Computed values

When a neutral At vacancy in a sheet of CdAt2 (36-atom cell) is calculated with DFT-HSE06, the vacuum work function is 3.8 eV.